When the aqueous cleavage of the Si-O bond of Si(CH3)3-OSi(OH)3 (a cluster model of a silylated oxide or low-k film) by HCl (direct mechanism with no adduct intermediate, 3 additional explicit waters, preformed etchant complex at 1 mol/L) is calculated with LC-ωPBE-D3(BJ)/SMD//B3LYP-D4 (remark: this method missed its lab check), the Gibbs energy of activation at 25 °C taken as the largest increase from the reactants or any preceding minimum is 104.3 kJ mol⁻¹ and the lg(k/s⁻¹) per bond from Eyring theory at 25 °C and c(preassociated etchant) = 1 mol/L is -5.5. When the aqueous cleavage of the Si-O bond of Si(OH)2-O in the ring Si(OH)2O(SiH2O)3 (a cluster model of SiO2) by water (+3 explicit H2O, pure H2O, associative) is calculated with ωB97M-V/SMD//B3LYP-D4 (remark: this method missed its lab check), the Gibbs energy of activation at 25 °C taken as the largest increase from the reactants or any preceding minimum is 87.1 kJ mol⁻¹ and the log10 k (Eyring, per bond, k in s⁻¹, 25 °C, pure water) is -2.5. When the aqueous etch step in which the Si-O bond of the Sn-silicate cluster Si(OH)3-OSn(OH)3 is acid-hydrolyzed with H3O⁺ (with 3 extra explicit water molecules and 1 M etchant, via an associative route) is calculated with r²SCAN-D4/SMD//B3LYP-D4 (remark: this method missed its lab check; the metal has fewer neighbors than in many solids, so may react far more easily than its film; the metal may hold too few waters; forms with a further bridge, which can be much lower, were left out), the Gibbs energy of activation at 25 °C taken as the largest increase from the reactants or any preceding minimum is 59.7 kJ mol⁻¹ and the base-10 logarithm of the per-bond Eyring rate in s⁻¹ at 25 °C and an etchant concentration of 1 mol L⁻¹ is 2.3. When Ge–Si bond cleavage in Ge(OH)2F-SiH3 (a cluster model of SiGe) by HF2⁻ in aqueous solution (with 3 extra explicit water molecules and 1 M etchant, via an associative route) is calculated with ωB97M-V/C-PCM//B3LYP-D4 (remark: this method missed its lab check; B3LYP-D4 and ωB97M-V disagree, so the saddle may be misplaced; ωB97M-V's barriers for Ge and SiGe are far above those from measured etch rates), the Gibbs energy of activation at 25 °C taken as the largest increase from the reactants or any preceding minimum is 145.3 kJ mol⁻¹ and the base-10 logarithm of the per-bond Eyring rate in s⁻¹ at 25 °C and an etchant concentration of 1 mol L⁻¹ is -12.7.